{"compound": "YZnGe", "space_group": "P6_3/mmc", "method": "DFT-r2SCAN", "magnetic moment [μ_B/atom]": 0.00}
{"compound": "alpha-Sb2O3", "method": "r²SCAN+rVV10", "magnetic moment [μ_B/atom]": 0.00}